SnCuO2 (P4mm); LDA (remark: doubtful: it relaxed to a cell whose proportions differ from the given one's by over 8%); bulk modulus 58 GPa
GeSi3 (P3m1, trigonal), under 1 GPa pressure; TPSS; hole mass (harmonic mean over directions) 0.216 m_e
Zn3SSe2 (P3m1), -0.5% uniaxial strain along [1-100]; PET-OMat-S+D3(BJ) (machine-learned potential); volume 21.5 Å³/atom
β-Si3N4 (P63/m); GFN1-xTB (tight binding); mean electron effective mass 1.26 m_e; vs experiment: Si3N4 (amorphous): electron mass 0.5 m_e (film, approximate value)
InAl3N4 (I4/mmm, tetragonal), uniaxially strained by +1.2% along [001]; LDA (remark: doubtful); hole mass (harmonic mean over directions) 0.457 m_e
Cd2Sn2Se3Te (Pmmm, orthorhombic); PBE; longest distance from Sn to its first shell of neighbours 3.103 Å
ZnSnO2 (P4mm, tetragonal), under 4 GPa pressure; PBE+D3(BJ); volume 14.2 Å³/atom
trigonal potassium hexafluorogermanate, uniaxial ε_[0001] = +1.5%, ε_⊥ = 0; LDA (remark: doubtful); hole mass (harmonic mean over directions) 4.918 m_e
WVN2 (Imm2, orthorhombic); LDA; theoretical band gap 0.00 eV
CdSn3O4 (C2/m, monoclinic); rev-vdW-DF2; shortest distance from Sn to its first shell of neighbours 2.163 Å; longest distance from Sn to its first shell of neighbours 2.429 Å
bismuth monobromide (C2/m, monoclinic), using the BiI cell parameters; r2SCAN+D4; hole mass (harmonic mean over directions) 0.813 m_e
VTi2TaSi4 (Pmmm, orthorhombic), (001) in-plane biaxial strain of -3.6%; WC; density of states within about 0.2 eV of the Fermi level 0.567 states/eV per atom